Simulation summary

At the N12-SX level, ZnSnTe₂ (R3m, #160) (at 1 gigapascals) shows a calculated Eg^dir of 0.689 eV.
According to WC, AlAuS₂ (P2/c, #13) has a calculated Eg^dir of 1.222 eV.
At the LDA level, ZnHgMg₂Te₄ (Pmm2, #25) ((100) biaxial strain, ε = -0.8%) shows a calculated Eg^dir of 1.064 eV.
At the DSH level, Ga2TeS (P63mc) (+2.4% biaxial strain in the (0001) plane) shows a calculated Eg^dir of 1.720 eV.
At the HSE06 level, Al₂Ca₃O₆ (I4/mmm, #139) shows a calculated Eg^dir of 4.407 eV, a hole eff. mass (directional harmonic avg.) of 1.001 m_0, a Voigt–Reuss–Hill shear modulus of 77.18 GPa, a Hill Young's modulus EH of 197.2 GPa, a C11 of 225.7 GPa and a C12 of 174.2 GPa. Experimentally, Al2Ca3O6 (Pa-3) has a Young's modulus of 145 GPa.
According to LC-ωPBE, ZnCd₃S₃Te (R3m, #160) has a calculated Eg^dir of 6.486 eV, a Voigt–Reuss–Hill shear modulus of 22.20 GPa, a Hill Young's modulus EH of 59.99 GPa, a C11 of 100.8 GPa, a C12 of 49.86 GPa and a C13 of 47.89 GPa.
At the LDA level, CdZn3Hg2S5Se (Cm) shows a calculated Eg^dir of 0.246 eV.
At the AM05 level, NaGeP (P6₃mc, #186) shows a calculated Eg^dir of 1.354 eV.